Simulation summary

formula  case  theory  remark  result
Ru(0001) surface covered by a quarter monolayer of oxygen on hcp sites in a (2×2) pattern  reaction Ru(EtCp)2 → C14H17Ru* + H* (by C-H scission, on the surface's metal atoms; Ru(EtCp)2 = bis(ethylcyclopentadienyl)ruthenium) at a full inhibitor layer of aniline (bound by aniline → C6H6N* + ½ H2; 4.0 per nm²), less one molecule per cell,, 1.76 nm² periodic slab, gas held at 10 Pa  transition-state theory on rev-vdW-DF2//r2SCAN+rVV10  not checked against measurements; assumes that the H is carried off; with estimated vibrations  log10 of the net rate per site in s⁻¹, ignoring competing reactions (150 °C) -5.1; log10 of the net rate per site in s⁻¹, ignoring competing reactions (250 °C) -4.2; log10 of the net rate per site in s⁻¹, ignoring competing reactions (350 °C) -3.6
Mo(110) (clean surface)  reaction [C4H9S]* + MoF6 → F* + [C4H9S]MoF5* at a full inhibitor layer of butanethiol (bound by BuSH → C4H9S* + ½ H2; 5.9 per nm²), 1.54 nm² periodic slab, gas held at 10 Pa  transition-state theory on rev-vdW-DF2//r2SCAN+rVV10  not checked against measurements; each molecule is taken to wait as the bound ion; from a constrained structure, not a true saddle; the adsorbed precursor is ionized, so this holds only at about one per cell; the product can fall back, so it assumes a further step that takes 1 s; the top may be a constrained point on the way into the layer; with estimated vibrations  log10 of the net rate per site in s⁻¹, ignoring competing reactions (250 °C) -7.8; log10 of the net rate per site in s⁻¹, ignoring competing reactions (400 °C) -7.3; log10 of the net rate per site in s⁻¹, ignoring competing reactions (550 °C) -8.2
W(110) (clean surface)  reaction [C6H5N]H* + Hf(OiPr)4 → [C6H5N]Hf(OiPr)3* + iPrOH (Hf(OiPr)4 = tetraisopropoxohafnium) at a full inhibitor layer of aniline (bound by aniline → C6H6N* + ½ H2; 2.7 per nm²), 1.48 nm² periodic slab, gas held at 10 Pa  transition-state theory on rev-vdW-DF2//r2SCAN+rVV10  not checked against measurements; an unconfirmed saddle; the separated products may be too high; with estimated vibrations  log10 of the net rate per site in s⁻¹, ignoring competing reactions (150 °C) -3.7; log10 of the net rate per site in s⁻¹, ignoring competing reactions (250 °C) -4.1; log10 of the net rate per site in s⁻¹, ignoring competing reactions (350 °C) -4.3
bare amorphous Al₂O₃ substrate  reaction [C6H6N]* + Ru(tmm)(CO)3 → [C6H6N]Ru(tmm)(CO)2* + CO (Ru(tmm)(CO)3 = tricarbonyl(trimethylenemethane)ruthenium) at a full inhibitor layer of aniline (bound by aniline → C6H6N* + H*; 2.7 per nm²), less one molecule per cell,, 1.11 nm² periodic slab, gas held at 10 Pa  transition-state theory on r2SCAN+rVV10  not checked against measurements; from a constrained structure, not a true saddle; one patch of a glass that a learned potential made; with estimated vibrations  log10 of the net rate per site in s⁻¹, ignoring competing reactions (150 °C) -20.6; log10 of the net rate per site in s⁻¹, ignoring competing reactions (250 °C) -16.5; log10 of the net rate per site in s⁻¹, ignoring competing reactions (350 °C) -13.8
SiO₂ (amorphous, dried, strained exposed Si, 1.4 free OH/nm²)  reaction Hf(MeCp)2Me(OMe) → Hf(MeCp)2(OMe)* + Me* (opening one of the surface's Si-O bonds; Hf(MeCp)2Me(OMe) = methoxo(methyl)bis(methylcyclopentadienyl)hafnium), 1.45 nm² periodic slab, gas held at 10 Pa  transition-state theory on optB88-vdW//r2SCAN+rVV10  r2SCAN+rVV10 missed its lab check on sticking probabilities; a higher saddle may lie on the way; one patch of a glass that a learned potential made; the slab has a lower form  log10 of the net rate per site in s⁻¹, ignoring competing reactions (150 °C) 1.8; log10 of the net rate per site in s⁻¹, ignoring competing reactions (250 °C) 3.7; log10 of the net rate per site in s⁻¹, ignoring competing reactions (350 °C) 3.9; log10 of the net rate per site in s⁻¹, ignoring competing reactions (450 °C) 3.1
bare Rh(111)  reaction [C4H9S]* + Ru(EtCp)2 → EtCp* + [C4H9S]Ru(EtCp) (Ru(EtCp)2 = bis(ethylcyclopentadienyl)ruthenium) at a full inhibitor layer of butanethiol (bound by BuSH → C4H9S* + ½ H2; 7.0 per nm²), less one molecule per cell,, 0.99 nm² cell, gas at 10 Pa  transition-state theory on rev-vdW-DF2//r2SCAN+rVV10  not checked against measurements; an inhibitor lifts off the surface, over an unknown barrier; from a constrained structure, not a true saddle; its electronic state is in doubt; r2SCAN+rVV10's magnetism here may be an artefact; the final products' energy is unknown; the reference layer relaxed to a lower form; with estimated vibrations  log10 of the net rate per site in s⁻¹, ignoring competing reactions (150 °C) -79.7; log10 of the net rate per site in s⁻¹, ignoring competing reactions (250 °C) -64.7; log10 of the net rate per site in s⁻¹, ignoring competing reactions (350 °C) -54.5
amorphous WO3 with 4.1 OH per nm² (a model of tungsten's native oxide)  reaction C4H10O3P* + H2 → BuPO3H2 + H* at a full inhibitor layer of butylphosphonic acid (bound by BuPO3H2 + OH* → PC4H10O3* + H2O; 1.4 per nm²), 1.46 nm² cell, gas at 10 Pa  transition-state theory on HSE06-D3(BJ)//r2SCAN+rVV10  r2SCAN+rVV10 missed its lab check on layers' densities and losses; a lower path may exist; one patch of a glass that a learned potential made; other bonds change too  log10 of the net rate per site in s⁻¹, ignoring competing reactions (150 °C) -23.4; log10 of the net rate per site in s⁻¹, ignoring competing reactions (250 °C) -18.5; log10 of the net rate per site in s⁻¹, ignoring competing reactions (350 °C) -15.2; log10 of the net rate per site in s⁻¹, ignoring competing reactions (450 °C) -12.8
amorphous Ta₂O₅ with an OH density of 4.7 per nm², holding the product of O-H* + MoOF₄ → O-MoOF₃* + HF  reaction MoOF3* + H2 → MoHOF2* + HF, 1.27 nm² periodic slab, gas held at 10 Pa  transition-state theory on ωB97M-V//r2SCAN+rVV10  not checked against measurements; an unconfirmed saddle; one patch of a glass that a learned potential made; the precursor's own reaction is doubtful; the slab has a lower form; with estimated vibrations  log10 of the net rate per site in s⁻¹, ignoring competing reactions (150 °C) -12.2; log10 of the net rate per site in s⁻¹, ignoring competing reactions (250 °C) -9.3; log10 of the net rate per site in s⁻¹, ignoring competing reactions (350 °C) -7.3; log10 of the net rate per site in s⁻¹, ignoring competing reactions (450 °C) -5.9
Cu(111) (clean surface)  reaction Ta(NtBu)(NMe2)3 → C10H26N4Ta* + H* (by C-H scission; Ta(NtBu)(NMe2)3 = (tert-butylimido)tris(dimethylamido)tantalum) at a full inhibitor layer of butanethiol (bound by BuSH → C4H9S* + ½ H2; 6.1 per nm²), less one molecule per cell,, 1.48 nm² periodic slab, gas held at 10 Pa  transition-state theory on rev-vdW-DF2//r2SCAN+rVV10  not checked against measurements; a product has no bond to the surface, and might desorb; a surface atom is drawn up, over an unknown barrier; an unconfirmed saddle; assumes that the H is carried off; its electronic state is in doubt; with estimated vibrations  log10 of the net rate per site in s⁻¹, ignoring competing reactions (150 °C) -31.0; log10 of the net rate per site in s⁻¹, ignoring competing reactions (250 °C) -26.0; log10 of the net rate per site in s⁻¹, ignoring competing reactions (350 °C) -22.6
OH-terminated hexagonal La₂O₃(0001) at a coverage of 10.0 OH nm⁻²  reaction [C6H6N]* + HfCl4 → Cl* + [C6H6N]HfCl3 at a full inhibitor layer of aniline (bound by aniline + OH* → C6H6N* + H2O; 3.3 per nm²), less one molecule per cell,, 1.20 nm² periodic slab, gas held at 10 Pa  transition-state theory on optB88-vdW//r2SCAN+rVV10  not checked against measurements; from a constrained structure, not a true saddle; in the adsorbed product the ligand only bridges to the surface; the constraint may raise the top; the products lie above the transition state; the slab has a lower form; the surface has many forms, and lower ones may exist; with estimated vibrations  log10 of the net rate per site in s⁻¹, ignoring competing reactions (150 °C) 3.9; log10 of the net rate per site in s⁻¹, ignoring competing reactions (250 °C) 4.1; log10 of the net rate per site in s⁻¹, ignoring competing reactions (350 °C) 4.1
OH-terminated wz-CoO(0001), 5.7 bridge-bonded OH per nm², a model for cobalt's native oxide  reaction Ru(tmm)(CO)3 → Ru(tmm)(CO)2* + CO (Ru(tmm)(CO)3 = tricarbonyl(trimethylenemethane)ruthenium) at a full inhibitor layer of (dimethylamino)trimethylsilane (bound by SiMe3(NMe2) + H* → SiC3H9* + C2H7N; 2.8 per nm²), 1.40 nm² periodic slab, gas held at 10 Pa  transition-state theory on optB88-vdW//r2SCAN+rVV10  not checked against measurements; from a constrained structure, not a true saddle; the final products' energy is unknown; this method nearly closes the oxide's gap; with estimated vibrations  log10 of the net rate per site in s⁻¹, ignoring competing reactions (150 °C) -37.7; log10 of the net rate per site in s⁻¹, ignoring competing reactions (250 °C) -30.7; log10 of the net rate per site in s⁻¹, ignoring competing reactions (350 °C) -25.8
Co(0001) (clean surface)  reaction C2H5O* → C2H4O + H* at a full inhibitor layer of ethanol (bound by EtOH → C2H5O* + ½ H2; 5.4 per nm²), slab cell with a surface area of 1.47 nm²  transition-state theory on rev-vdW-DF2//r2SCAN+rVV10  r2SCAN+rVV10 missed its lab check on layers' densities and losses; the loss may only thin the layer  log10 of the net rate per site in s⁻¹, ignoring competing reactions (150 °C) 3.4; log10 of the net rate per site in s⁻¹, ignoring competing reactions (250 °C) 5.2; log10 of the net rate per site in s⁻¹, ignoring competing reactions (350 °C) 6.5; log10 of the net rate per site in s⁻¹, ignoring competing reactions (450 °C) 7.4
amorphous RuO₂ film on Ru(0001) bearing 3.8 OH/nm² (model of the native oxide on Ru)  reaction [C4H9S]* + Ru(EtCp)2 → EtCp* + [C4H9S]Ru(EtCp) (Ru(EtCp)2 = bis(ethylcyclopentadienyl)ruthenium) at a full inhibitor layer of butanethiol (bound by BuSH + OH* → C4H9S* + H2O; 3.8 per nm²), 1.57 nm² periodic slab, gas held at 10 Pa  transition-state theory on rev-vdW-DF2//r2SCAN+rVV10  not checked against measurements; its electronic state is in doubt; no saddle was found; one patch of a glass that a learned potential made; the products lie above the transition state; with estimated vibrations  log10 of the net rate per site in s⁻¹, ignoring competing reactions (150 °C) -34.8; log10 of the net rate per site in s⁻¹, ignoring competing reactions (250 °C) -27.3; log10 of the net rate per site in s⁻¹, ignoring competing reactions (350 °C) -22.2
bare amorphous HfO₂ substrate  reaction Ru(dmbd)(CO)3 → RuC9H10O3* (in which its C bonds to the surface's O; Ru(dmbd)(CO)3 = tricarbonyl(2,3-dimethylbutadiene)ruthenium), 1.19 nm² periodic slab, gas held at 10 Pa  transition-state theory on ωB97M-V//r2SCAN+rVV10  r2SCAN+rVV10 missed its lab check on sticking probabilities; one patch of a glass that a learned potential made; the product can fall back, so it assumes a further step that takes 1 s  log10 of the net rate per site in s⁻¹, ignoring competing reactions (150 °C) -0.8; log10 of the net rate per site in s⁻¹, ignoring competing reactions (250 °C) -3.5; log10 of the net rate per site in s⁻¹, ignoring competing reactions (350 °C) -5.7; log10 of the net rate per site in s⁻¹, ignoring competing reactions (450 °C) -7.3
TiN (100), bare  reaction Ru(chd)(CO)3 → C9H7O3Ru* + H* (by C-H scission, on the surface's metal atoms; Ru(chd)(CO)3 = tricarbonyl(1,3-cyclohexadiene)ruthenium) at a full inhibitor layer of aniline (bound by aniline → C6H6N* + ½ H2; 4.5 per nm²), 1.78 nm² periodic slab, gas held at 10 Pa  transition-state theory on r2SCAN+rVV10  not checked against measurements; from a constrained structure, not a true saddle; the final products' energy is unknown; with estimated vibrations  log10 of the net rate per site in s⁻¹, ignoring competing reactions (150 °C) -53.1; log10 of the net rate per site in s⁻¹, ignoring competing reactions (250 °C) -43.3; log10 of the net rate per site in s⁻¹, ignoring competing reactions (350 °C) -36.6
2×1-reconstructed Ge(100) with both atoms of each dimer terminated by one H apiece  reaction Ge-H* + SiHCl3 → Ge-Cl* + SiH2Cl2, 1.28 nm² periodic slab, gas held at 10 Pa  transition-state theory on rev-vdW-DF2//r2SCAN+rVV10  this method missed its lab check on sticking probabilities  log10 of the net rate per site in s⁻¹, ignoring competing reactions (150 °C) -11.6; log10 of the net rate per site in s⁻¹, ignoring competing reactions (250 °C) -9.3; log10 of the net rate per site in s⁻¹, ignoring competing reactions (350 °C) -7.7; log10 of the net rate per site in s⁻¹, ignoring competing reactions (450 °C) -6.6
Pt(111) (clean surface)  reaction Ru(acac)3 → Ru(acac)2* + acac* (Ru(acac)3 = tris(acetylacetonato)ruthenium), 1.67 nm² periodic slab, gas held at 10 Pa  transition-state theory on r2SCAN+rVV10  this method missed its lab check on sticking probabilities; a higher saddle may lie on the way; a structure isn't fully relaxed; its electronic state is in doubt; the adsorbed molecule has a nearly broken bond; the product can fall back, so it assumes a further step that takes 1 s; the saddle may be that of another motion  log10 of the net rate per site in s⁻¹, ignoring competing reactions (150 °C) -2.1; log10 of the net rate per site in s⁻¹, ignoring competing reactions (250 °C) -1.7; log10 of the net rate per site in s⁻¹, ignoring competing reactions (350 °C) -1.4; log10 of the net rate per site in s⁻¹, ignoring competing reactions (450 °C) -1.2
bare NiSi(010) surface, indexed in Pnma with b as the shortest axis  reaction MoO2Cl2 → MoOCl2* + O* at a full inhibitor layer of aniline (bound by aniline → C6H6N* + H*; 2.7 per nm²), 1.13 nm² periodic slab, gas held at 10 Pa  transition-state theory on rev-vdW-DF2//r2SCAN+rVV10  not checked against measurements; the product can fall back, so it assumes a further step that takes 1 s; the slab has a lower form; with estimated vibrations  log10 of the net rate per site in s⁻¹, ignoring competing reactions (250 °C) -7.1; log10 of the net rate per site in s⁻¹, ignoring competing reactions (400 °C) -5.5; log10 of the net rate per site in s⁻¹, ignoring competing reactions (550 °C) -4.6
Si0.5Ge0.5(100), with OH on each dimer's Si and H on its Ge, on alternate sides of the row  reaction O-H* + MoCl5 → O-MoCl4* + HCl at a full inhibitor layer of (dimethylamino)trimethylsilane (bound by SiMe3(NMe2) + H* → SiC3H9* + C2H7N; 3.3 per nm²), less one molecule per cell,, 1.22 nm² cell, gas at 10 Pa  transition-state theory on rev-vdW-DF2//r2SCAN+rVV10  not checked against measurements; an electron may have moved between the precursor and the surface; one random arrangement of the alloy; with estimated vibrations  log10 of the net rate per site in s⁻¹, ignoring competing reactions (250 °C) -0.4; log10 of the net rate per site in s⁻¹, ignoring competing reactions (400 °C) -0.5; log10 of the net rate per site in s⁻¹, ignoring competing reactions (550 °C) -0.6
Ir(111) (clean surface)  reaction [C4H9S]* + MoO2Cl2 → Cl* + [C4H9S]MoO2Cl at a full inhibitor layer of butanethiol (bound by BuSH → C4H9S* + ½ H2; 5.7 per nm²), 1.59 nm² periodic slab, gas held at 10 Pa  transition-state theory on r2SCAN+rVV10  not checked against measurements; from a constrained structure, not a true saddle; the top may be a constrained point on the way into the layer; with estimated vibrations  log10 of the net rate per site in s⁻¹, ignoring competing reactions (250 °C) -16.2; log10 of the net rate per site in s⁻¹, ignoring competing reactions (400 °C) -12.7; log10 of the net rate per site in s⁻¹, ignoring competing reactions (550 °C) -10.4
Ta(110) (clean surface)  reaction MoCl5 → MoCl4* + Cl* at a full inhibitor layer of aniline (bound by aniline → C6H6N* + ½ H2; 2.4 per nm²), less one molecule per cell,, 1.23 nm² periodic slab, gas held at 10 Pa  transition-state theory on r2SCAN+rVV10  not checked against measurements; the product can fall back, so it assumes a further step that takes 1 s; with estimated vibrations  log10 of the net rate per site in s⁻¹, ignoring competing reactions (250 °C) -1.3; log10 of the net rate per site in s⁻¹, ignoring competing reactions (400 °C) -1.0; log10 of the net rate per site in s⁻¹, ignoring competing reactions (550 °C) -0.8
clean C54-TiSi₂(001)  reaction [C4H7O]* + Hf(NMe2)4 → NMe2* + [C4H7O]Hf(NMe2)3* (Hf(NMe2)4 = tetrakis(dimethylamido)hafnium) at a full inhibitor layer of butanal (bound by butanal → C4H7O* + H*; 3.8 per nm²), 1.57 nm² periodic slab, gas held at 10 Pa  transition-state theory on optB88-vdW//r2SCAN+rVV10  not checked against measurements; from a constrained structure, not a true saddle; other bonds change too; the product can fall back, so it assumes a further step that takes 1 s; the slab has a lower form; with estimated vibrations  log10 of the net rate per site in s⁻¹, ignoring competing reactions (150 °C) -18.0; log10 of the net rate per site in s⁻¹, ignoring competing reactions (250 °C) -18.5; log10 of the net rate per site in s⁻¹, ignoring competing reactions (350 °C) -18.9
4H-SiC(0001), with one H on each top Si atom  reaction Si-H* + Hf(NEtMe)4 → Si-Hf(NEtMe)3* + HNEtMe (Hf(NEtMe)4 = tetrakis(ethylmethylamido)hafnium), 1.56 nm² cell, gas at 10 Pa  transition-state theory on HSE06-D3(BJ)//r2SCAN+rVV10  r2SCAN+rVV10 missed its lab check on sticking probabilities; a lower path may exist; on the hexagonally stacked one of this polytype's two terraces; the saddle may be that of another motion  log10 of the net rate per site in s⁻¹, ignoring competing reactions (150 °C) -15.6; log10 of the net rate per site in s⁻¹, ignoring competing reactions (250 °C) -13.6; log10 of the net rate per site in s⁻¹, ignoring competing reactions (350 °C) -12.2; log10 of the net rate per site in s⁻¹, ignoring competing reactions (450 °C) -11.2
amorphous Si₃N₄, surface groups: 4.3 NH₂/nm² + 4.3 NH/nm²  reaction N-H* + Hf(NMe2)4 → N-Hf(NMe2)3* + HNMe2 (Hf(NMe2)4 = tetrakis(dimethylamido)hafnium) at a full inhibitor layer of phenol (bound by phenol → C6H5O* + H*; 1.7 per nm²), less one molecule per cell,, 1.16 nm² periodic slab, gas held at 10 Pa  transition-state theory on r2SCAN+rVV10  not checked against measurements; its edge-sharing tetrahedra may be unusually reactive; one patch of a glass that a learned potential made; the slab has a lower form; with estimated vibrations  log10 of the net rate per site in s⁻¹, ignoring competing reactions (150 °C) 3.3; log10 of the net rate per site in s⁻¹, ignoring competing reactions (250 °C) 1.6; log10 of the net rate per site in s⁻¹, ignoring competing reactions (350 °C) 0.4